PBE0-1/3 run on F2HgTl2 (#139) finished: calculated E_gap = 2.5 eV
HSE06+D3(BJ) run on AuF6Zr (#2) finished: wavenumber of the lowest-lying optical phonon at the Brillouin zone centre (negative if imaginary) = 40.82 cm⁻¹